DFT results

1. Ba3Zr2S7 in #139: HSE06 + SOC undoped electrical conductivity over relaxation time along the a axis at 600 K 9.3e-05 ×10¹⁸ per Ω m s, undoped electrical conductivity over relaxation time along the a axis at 900 K 0.0097 ×10¹⁸ per Ω m s, intrinsic electrical conductivity in the c direction divided by the relaxation time at 600 K 1.1e-05 ×10¹⁸ per Ω m s, intrinsic electrical conductivity in the c direction divided by the relaxation time at 900 K 0.00072 ×10¹⁸ per Ω m s